Task: estimate the PET-OMat-S (machine-learned potential) result for the (101) face of tetragonal Sr₃Ti₂O₆ [I4/mmm] (3.8 Å thick layer).
Answer: E_surf 0.67 J/m2

Q: What does DFT-PBEsol give for the (101) face of tetragonal Sr₆Sb₃O₂ [I4/mmm] (14.6 Å thick layer)?
A: The E_surf is 0.56 J/m2.

Q: What does r2SCAN+D3(BJ)+SOC give for the (100) face of tetragonal Cs₂CuAuCl₂Br₄ [I4/mmm] (3.7 Å thick layer)?
A: The E_surf is 0.25 J/m2.

Task: estimate the SevenNet-l3i5 (machine-learned potential) result for the (100) face of tetragonal Mg₂Rh₂Al [P4/mbm] (12.6 Å thick layer).
Answer: E_surf 1.62 J/m2

Task: estimate the DFT-r2SCAN result for the (001) face of tetragonal ordered Hf₀.₆Ti₀.₄N [I4/mmm] (11.0 Å thick layer).
Answer: E_surf 1.32 J/m2

Q: What does DFT-HSE06 give for the (10-10) surface of ScZr2N3 [P-3m1] (11.1 Å film) (remark: doubtful: it includes the strain energy of another functional's geometry)?
A: The E_surf is 3.11 J/m2.

Task: estimate the DFT-HSE06 result for the (11-20) surface of KBiSeTe [R3m] (4.4 Å film).
Answer: E_surf 0.17 J/m2

Task: estimate the HSE12 result for the (010) surface of Zr2Pt2Ga [C2/c] (11.2 Å film) (remark: doubtful: it includes the strain energy of another functional's geometry).
Answer: E_surf 1.88 J/m2